First-principles data

## Ag(100)|NiO|NiO|NiO at +1% strain
PBE results
work function: 4.23 eV
ordering energy: 149 meV
film's stress: 5.73 N/m
work of separation: 0.908 J/m²

## Heusler Ni₂NbAl
r²SCAN results
volume: 13.2 Å³/atom